LAK on r2SCAN geometries gives an O atom (bonded to 3 Zn; to 4 Zn without the defect; 2.36 Å from the defect) at an O vacancy (charge +2; the missing O was bonded to 4 Zn; nearest metals Zn at 2.1 Å, Zn at 2.6 Å, Zn at 2.7 Å, Zn at 2.8 Å and Zn at 3.4 Å) in a-GaZnO (Ga:Zn = 1:5) (remark: such values missed their lab check; a learned potential made the glass) a quadrupole coupling C_Q of ¹⁷O of 2.71 MHz.
r2SCAN + one-dimensional multiphonon theory with HSE06 coupling gives the vacancy–Al complex (V_C–Al_Si) in 4H-silicon carbide (hexagonal (h) Si site and quasicubic (k) C site, spin moment 0 μB (q = -1) and 1 μB (q = -2), metastable at q = -1) (remark: the spin is unsure; a lower electronic state was found; depends on where the coupling is taken; such values missed their lab check badly, and real capture can be far faster) a direct multiphonon capture cross-section at 300 K (electron capture at charge -1) of 9.7e-22 cm².
PBEsol on r2SCAN geometries predicts that a substitutional Y impurity at the Si site (Y_Si) in trinickel silicide (Pm3̄m, #221) (chemical-potential range limited by precipitation of the pure elements or by vacancies forming spontaneously, without other compounds as competing phases) (remark: not checked against measurements) has a solution energy (Ni-rich, Y from bulk Y) of 0.16 eV and a solution energy (Si-rich, Y from bulk Y) of 2.28 eV.
DFT-PBEsol predicts that VAl3 (I4/mmm) (D022 structure) has a lattice constant a of 3.740 Å and a lattice constant c of 8.250 Å.